First-principles data

[RPBE ΔSCF on r²SCAN+rVV10 geometries] bare NiSi(010), in the setting Pnma, whose b is the shortest axis, surface Ni atom (bonded to 4 Si, and to C of the adsorbate; level with the adsorbate-free surface's top heavy atom) beside reacted CF3COOH (split into OH (on Si) and C2F3O (on Ni and Si)), coverage 0.89 per nm² (remark: its lab check passed, but had no case like this; the thin slab distorts; the surface is metastable, as it has a lower form; other products may be lower): Ni 2p3/2 relative binding energy (substrate line set to zero) = -0.68 eV